First-principles data

1. GdRhSi [Pnma, orthorhombic], (001) surface, top layer Gd, then Si: r²SCAN specific surface energy 1.61 J/m2
2. AgMg2InSe4 [I-42m], (101) surface, ending in half a plane of Ag over Se: r2SCAN+rVV10 specific surface energy 0.62 J/m2
3. SrMg3Si3 [Cmcm, orthorhombic], (110) surface, top layer Sr, then Mg: r²SCAN specific surface energy 0.97 J/m2
4. ordered Mg0.5Zn0.5Ir2Ga [P4/mmm, tetragonal], (101) surface, top layer half a layer of MgZn, then 2 Ir: r²SCAN specific surface energy 2.38 J/m2
5. NbNiB2 [Pnma, orthorhombic], (101) surface, top layer 2 Ni, then 2 B: r²SCAN specific surface energy 3.08 J/m2
6. Mo3S4 [R-3, rhombohedral], (11-20) surface, top layer S, then MoS: r²SCAN specific surface energy 0.55 J/m2
7. Gd2Si2O7 [Pnma], (100) surface, ending in Si over 2 O: r²SCAN specific surface energy 1.16 J/m2
8. Cd5ZnO6 [C2/m], (131) surface, ending in Cd5ZnO6 over Cd5ZnO6: r²SCAN specific surface energy 0.73 J/m2
9. Bi2OSe2 [P4/nmm, tetragonal], (001) surface, top layer Se, then Bi: r2SCAN+rVV10 specific surface energy 0.28 J/m2
10. ordered MgSe0.5S0.5 [R-3m, rhombohedral], (10-17) surface, top layer half a layer of S, then Mg: r²SCAN specific surface energy 0.64 J/m2
11. ZrAu3 [Pmmn, orthorhombic], (001) surface, top layer 2 Au, then ZrAu: r²SCAN specific surface energy 1.34 J/m2
12. Y2Cu2In [P4/mbm, tetragonal], (100) surface, top layer Y, then Cu: r²SCAN specific surface energy 1.38 J/m2
13. CaHg2 [P6/mmm, hexagonal], (10-11) surface, top layer Hg, then Ca: r²SCAN specific surface energy 0.62 J/m2
14. PrCoGa [Pnma, orthorhombic], (001) surface, top layer Pr, then Ga: r²SCAN specific surface energy 1.29 J/m2
15. scheelite-type HfSiO4, (001) surface, top layer 2 O, then HfSi: r²SCAN specific surface energy 1.19 J/m2
16. Ca3Fe4V6O24 [P-1], (001) surface, ending in FeO2 over V: r2SCAN+U specific surface energy 0.50 J/m2
17. Sr3Ni4Ge4 [Immm], (100) surface, ending in Sr3Ni4Ge4 over Sr3Ni4Ge4: r²SCAN specific surface energy 1.08 J/m2
18. BaRuO4F [P-1], (001) surface, ending in O over F: r²SCAN specific surface energy 0.31 J/m2
19. WMn2B4 [Immm, orthorhombic], (112) surface, top layer B, then MnB: r²SCAN specific surface energy 1.89 J/m2
20. K2MoOCl5 [Pnma, orthorhombic], (100) surface, top layer half a layer of O2Cl2, then Mo, 2 Cl, 2 K, Cl, 2 Cl, Cl, 2 K, 2 Cl, Mo and O2Cl2: r2SCAN+rVV10 specific surface energy 0.19 J/m2
21. CaMg4Ag [Pmma, orthorhombic], (100) surface, top layer half a layer of Mg, then Mg and CaMgAg: r²SCAN specific surface energy 0.85 J/m2
22. IrP3O9 [P-1], (01-1) surface, ending in O over P: r²SCAN specific surface energy 1.06 J/m2
23. TiCr2AlC2 [P6_3/mmc, hexagonal], (10-10) surface, top layer 0.5 Al (out of TiAl), then Cr (out of CrC), C (out of CrC), TiAl0.5 (out of TiAl) and CrC: r²SCAN specific surface energy 2.00 J/m2
24. LiCa2InGe2 [Pnma], (100) surface, ending in Li (out of LiCa) over Ca (out of LiCa) and CaIn: r²SCAN specific surface energy 0.92 J/m2